Calculated properties

Ba3GaSnH5 in R3m by r2SCAN meta-GGA → volume 22.5 Å3/atom
orthorhombic CuCdO2Br in Cmcm, no. 63 by r2SCAN+rVV10 → density ρ 5.98 g cm⁻³, E_hull (compound itself excluded from the hull) 101 meV per atom, cohesive energy (E_coh) 3.39 eV/atom
CuCdO2 in Pmma by r2SCAN meta-GGA → density ρ 7.39 g cm⁻³, E_hull (compound itself excluded from the hull) 57 meV per atom, cohesive energy (E_coh) 3.61 eV/atom
rhombohedral Ga4B9N9S4 in R-3m, no. 166, start: r²SCAN by G0W0@r2SCAN → minimum direct gap from r²SCAN-based G₀W₀ 3.05 eV, offset of the smallest direct gap above the band gap in G0W0 starting from r2SCAN 0.09 eV